First-principles data

[GGA-PBE] Tl₆SeO₆ (R3̄, No. 148), lattice fixed to that of Tl₆TeO₆: calculated minimum direct energy gap = 1.371 eV
[DFT-LDA] InGa5N6 (Cm): calculated minimum direct energy gap = 1.448 eV